Calculated properties

r2SCAN predicts that TaMnNi2 in I-4m2 has a magnetocrystalline anisotropy field from self-consistent r2SCAN calculations of 14.7 T, a magnetic hardness parameter κ (self-consistent r2SCAN) of 3.10, a theoretical maximum BH product from self-consistent r2SCAN calculations of 117 kJ/m³ and a μ_0M (r2SCAN) of 0.77 T.
r2SCAN gives FeIr3 in I4/mmm, #139 a magnetocrystalline anisotropy field from self-consistent r2SCAN calculations of -43.6 T, a magnetic hardness parameter κ (self-consistent r2SCAN) of 0.00, a theoretical maximum BH product from self-consistent r2SCAN calculations of 0 kJ/m³ and a μ_0M (r2SCAN) of 0.74 T.
r2SCAN predicts that Mn4Bi3Sb in P-6m2, #187 has a magnetocrystalline anisotropy field from self-consistent r2SCAN calculations of 6.2 T, a magnetic hardness parameter κ (self-consistent r2SCAN) of 1.80, a theoretical maximum BH product from self-consistent r2SCAN calculations of 184 kJ/m³ and a μ_0M (r2SCAN) of 0.96 T.
r2SCAN predicts that YCo2 in I41/amd, #141 has a magnetocrystalline anisotropy field from self-consistent r2SCAN calculations of 2.7 T, a magnetic hardness parameter κ (self-consistent r2SCAN) of 1.66, a theoretical maximum BH product from self-consistent r2SCAN calculations of 48 kJ/m³ and a μ_0M (r2SCAN) of 0.49 T.
r2SCAN predicts that HfMnP in Pnma, #62 has a magnetocrystalline anisotropy field from self-consistent r2SCAN calculations of 1.9 T, a magnetic hardness parameter κ (self-consistent r2SCAN) of 1.30, a theoretical maximum BH product from self-consistent r2SCAN calculations of 63 kJ/m³ and a μ_0M (r2SCAN) of 0.56 T.
r2SCAN gives FeGeOsO6 in P312 a magnetocrystalline anisotropy field from self-consistent r2SCAN calculations of 208.9 T, a magnetic hardness parameter κ (self-consistent r2SCAN) of 20.36, a theoretical maximum BH product from self-consistent r2SCAN calculations of 13 kJ/m³ and a μ_0M (r2SCAN) of 0.25 T.
r2SCAN gives LiMnTe2 in P-3m1, #164 a magnetocrystalline anisotropy field from self-consistent r2SCAN calculations of -9.0 T, a magnetic hardness parameter κ (self-consistent r2SCAN) of 0.00, a theoretical maximum BH product from self-consistent r2SCAN calculations of 0 kJ/m³ and a μ_0M (r2SCAN) of 0.49 T.
r2SCAN gives FeNiPt2 in P4/mmm a magnetocrystalline anisotropy field from self-consistent r2SCAN calculations of -5.9 T, a magnetic hardness parameter κ (self-consistent r2SCAN) of 0.00, a theoretical maximum BH product from self-consistent r2SCAN calculations of 0 kJ/m³ and a μ_0M (r2SCAN) of 1.11 T.
r2SCAN gives Fe2NiPt in P4/mmm, #123 a magnetocrystalline anisotropy field from self-consistent r2SCAN calculations of 8.4 T, a magnetic hardness parameter κ (self-consistent r2SCAN) of 1.61, a theoretical maximum BH product from self-consistent r2SCAN calculations of 522 kJ/m³ and a μ_0M (r2SCAN) of 1.62 T.
r2SCAN gives Ta2Fe3Co in P63/mmc, #194 a magnetocrystalline anisotropy field from self-consistent r2SCAN calculations of 16.2 T, a magnetic hardness parameter κ (self-consistent r2SCAN) of 2.61, a theoretical maximum BH product from self-consistent r2SCAN calculations of 283 kJ/m³ and a μ_0M (r2SCAN) of 1.19 T.